Calculated properties

Task: estimate the rVV10 result for AuAgBr2Cl2 (space group P-1) (-4.5% equibiaxial strain in (001), other strain components zero) (remark: doubtful: the gap is so narrow that the bands may be crossed or inverted).
Answer: calculated minimum direct energy gap 0.099 eV